Simulation summary

GdZnPb (P63/mmc)
functional: DFT (PBE)
largest single-site spin moment (m_max): 6.818 μ_B

Na3FeO4 (Pmn21, No. 31), under biaxial strain of -0.8% in the (001) plane
functional: LDA+U
largest single-site spin moment (m_max): 2.464 μ_B